DFT results

[r²SCAN] orthorhombic K₄NaAlP₂ [Ibam]: density = 1.55 g/cm³, energy above competing phases = 54 meV/atom, cohesive energy = 2.33 eV/atom, states at Fermi level = 0.26 per eV per atom
[r2SCAN+D4] rhombohedral BiAs [R3m]: density = 8.41 g/cm³, energy above competing phases = -44 meV/atom, states at Fermi level = 0.02 per eV per atom
[r2SCAN+U] TiWO5 [I-4]: density = 5.80 g/cm³, energy above competing phases = 57 meV/atom
[r²SCAN] RuSi3B4C3 [P3m1]: density = 4.13 g/cm³, energy above competing phases = 243 meV/atom, cohesive energy = 6.20 eV/atom, states at Fermi level = 0.25 per eV per atom
[r²SCAN] hexagonal PdPt₂ [P6₃/mmc]: density = 18.12 g/cm³, energy above competing phases = 28 meV/atom, cohesive energy = 5.16 eV/atom, states at Fermi level = 1.78 per eV per atom
[r²SCAN] orthorhombic ScCoB₄ [Cmmm]: density = 4.76 g/cm³, cohesive energy = 6.21 eV/atom, states at Fermi level = 0.264 per eV per atom
[r²SCAN] tetragonal Ca₂NiN₂ [I4/mmm]: density = 3.63 g/cm³, energy above competing phases = -55 meV/atom, cohesive energy = 4.53 eV/atom
[r²SCAN] orthorhombic Pd₂B [Pnnm]: density = 9.76 g/cm³, energy above competing phases = -32 meV/atom, cohesive energy = 5.07 eV/atom, states at Fermi level = 0.26 per eV per atom [experiment: density = 9.93 g/cm³ (anti-CaCl2 type, calculated from lattice constants, X-ray)]
[r²SCAN] trigonal BaGaBi [P3m1]: density = 6.76 g/cm³, energy above competing phases = 57 meV/atom, cohesive energy = 3.12 eV/atom
[r²SCAN] V2Os7C [P-3m1]: density = 18.57 g/cm³, energy above competing phases = 22 meV/atom, cohesive energy = 7.56 eV/atom, states at Fermi level = 0.58 per eV per atom
[r²SCAN] trigonal MgZnAsBr [P-3m1]: density = 4.46 g/cm³, energy above competing phases = 16 meV/atom, cohesive energy = 2.74 eV/atom
[r2SCAN+U] monoclinic Cu₃O₄ [P2₁/c]: density = 5.55 g/cm³
[r2SCAN+rVV10] Pb2SnGeTe4 [Cm]: density = 7.25 g/cm³, energy above competing phases = 25 meV/atom, cohesive energy = 3.28 eV/atom
[r²SCAN] Ag2Hg [Immm]: density = 12.31 g/cm³, energy above competing phases = 29 meV/atom, cohesive energy = 2.04 eV/atom, states at Fermi level = 0.29 per eV per atom
[r2SCAN+rVV10] rock-salt HgTe [Fm-3m]: density = 9.87 g/cm³, energy above competing phases = 94 meV/atom, cohesive energy = 1.69 eV/atom, states at Fermi level = 0.60 per eV per atom [experiment: HgTe (F-43m): density = 8.17 g/cm³, cohesive energy = 1.6 eV per atom (298 K)]
[r²SCAN] MgCu6Zn5 [P-3m1]: density = 7.92 g/cm³, energy above competing phases = 28 meV/atom, cohesive energy = 2.80 eV/atom, states at Fermi level = 0.24 per eV per atom
[r2SCAN+U] Y2NiGeO6 [P21/c]: density = 6.15 g/cm³, energy above competing phases = 0 meV/atom
[GGA-PBEsol] tetragonal ZrSn₂O₆ [P4₂/mnm]: density = 6.32 g/cm³, energy above competing phases = 52 meV/atom
[r²SCAN] orthorhombic Au₃Si₄P₄H [Cmc2₁]: density = 5.63 g/cm³, energy above competing phases = 27 meV/atom, cohesive energy = 3.92 eV/atom
[r2SCAN+rVV10] trigonal Na₂LuS₂ [P-3m1]: density = 3.76 g/cm³, energy above competing phases = 32 meV/atom, cohesive energy = 4.26 eV/atom, states at Fermi level = 0.17 per eV per atom
[r²SCAN] NiO2 [Pnnm]: density = 5.89 g/cm³, cohesive energy = 4.23 eV/atom
[r2SCAN+U] kagome-staircase Ni₃V₂O₈: density = 4.85 g/cm³, energy above competing phases = -24 meV/atom [experiment: density = 4.86 g/cm³ (powder, X-ray density, X-ray and neutron diffraction)]
[GGA-PBEsol] Mo2C8O2NCl4 [Amm2]: density = 3.14 g/cm³, energy above competing phases = 46 meV/atom, states at Fermi level = 0.33 per eV per atom
[r²SCAN] cubic Y₃CCl₃ [I4₁32]: density = 4.24 g/cm³, energy above competing phases = -3 meV/atom, cohesive energy = 5.24 eV/atom, states at Fermi level = 0.27 per eV per atom